Computed values

r²SCAN gives Cu3O2(BO3) (P21/c) a distance to the next valence band of its spin of 0.02 eV.

r²SCAN gives LaPuO5 (#15) a distance to the next valence band of its spin of 0.00 eV.

r2SCAN+U gives ZnMn2F6 (#58) a distance to the next valence band of its spin of 0.00 eV.

r2SCAN+U gives dicalcium ferrite (#69) a distance to the next valence band of its spin of 0.00 eV.

r2SCAN+U+rVV10 gives FeH2Br5 (#11) a distance to the next valence band of its spin of 0.00 eV.

r2SCAN+U+rVV10 gives WMo2O8 (#12) a distance to the next valence band of its spin of 0.35 eV.

r2SCAN+U gives iron oxyfluoride (#62) a distance to the next valence band of its spin of 0.00 eV.

r2SCAN+rVV10 predicts that Na2SrPuSe4 (P2/m) has a distance to the next valence band of its spin of 0.00 eV.